First-principles data

crystal & space group & case & functional & result \\
\hline
La$_{3}$Ni$_{2}$B$_{2}$N$_{3}$ & I4/mmm, tetragonal & - & DFT (r2SCAN) & shear modulus 72 GPa; Young's modulus 187 GPa \\
LaNiC$_{2}$ & Amm2, orthorhombic & - & DFT (r2SCAN) & enthalpy of formation -0.34 eV per atom \\
CuAu-ordered In$_{0.5}$Ga$_{0.5}$Sb & P$\bar{4}$m2, tetragonal & (110)-oriented surface & DFT (r2SCAN) & surface energy γ 0.59 J/m^2 \\
BaPr$_{2}$NiO$_{5}$ & Immm, orthorhombic & - & r²SCAN+U & shear modulus 60 GPa; Young's modulus 155 GPa \\